Simulation summary

Q: What does PBEsol on HSE06 geometries give for a Si dangling bond (backed by three Si) (charge 0; spin moment 1 μB; 0.6 Å into the Si from the Si/SiO2 interface at the channel's upper face; nearest its centre are Si at 0.0 Å, Si at 2.3 Å and Si at 2.4 Å) in a stack of (001) silicon with Hf0.5Zr0.5O2 over an interlayer of SiO2 (remark: atoms' shifts narrowly missed their lab check; one small model of the interface)?
A: The initial-state Si 2p binding-energy shift caused by the defect (one atom 0.0 Å from the defect's centre) is 0.19 eV, the initial-state Si 2p binding-energy shift caused by the defect (one atom 2.3 Å from the defect's centre) is 0.04 eV, the initial-state Si 2p binding-energy shift caused by the defect (mean over 2 atoms 2.4 Å from the defect's centre) is 0.04 eV, the initial-state Si 2p binding-energy shift caused by the defect (one atom 3.4 Å from the defect's centre) is 0.05 eV, the initial-state O 1s binding-energy shift caused by the defect (one atom 3.5 Å from the defect's centre) is 0.00 eV and the initial-state Si 2p binding-energy shift caused by the defect (one atom 3.5 Å from the defect's centre) is 0.03 eV.

Task: estimate the PBEsol on HSE06 geometries result for an O vacancy (charge 0; 1.8 Å into the amorphous SiO2 from the interface; nearest its centre are Si at 1.4 Å, Si at 1.4 Å and O at 2.4 Å) in a stack of SiO2/Si0.75Ge0.25(001) system with the in-plane lattice parameter fixed to that of Si (remark: atoms' shifts narrowly missed their lab check; one small model of the interface; the alloy is an ordered stand-in).
Answer: initial-state Si 2p binding-energy shift caused by the defect (one atom 3.8 Å from the defect's centre) 0.08 eV, initial-state O 1s binding-energy shift caused by the defect (one atom 3.8 Å from the defect's centre) 0.02 eV and initial-state O 1s binding-energy shift caused by the defect (one atom 3.9 Å from the defect's centre) -0.01 eV